Simulation summary

At the DFT-HSE06 level, Cl at the Br position (site 1 of 3) in KTl$_4$Br$_5$ [Immm, #71] (1 in 15) (remark: doubtful: it includes the strain energy of another functional's geometry) shows a substitution energy of -0.16 eV.
At the rSCAN level, Y at the Ca position in SrCaGe [P4/nmm, #129] (1 in 8) (remark: doubtful: it includes the strain energy of another functional's geometry) shows a substitution energy of 0.14 eV.
At the DFT-r2SCAN level, Si at the Ga position (site 2 of 3) in MgAg$_2$Ga$_5$ [Pbam, #55] (1 in 20) (remark: doubtful: it includes the strain energy of another functional's geometry) shows a substitution energy of 0.77 eV.
At the WC level, La at the Ba position in BaAgBi [P6$_3$/mmc, #194] (1 in 8) (remark: doubtful: it includes the strain energy of another functional's geometry) shows a substitution energy of 0.50 eV.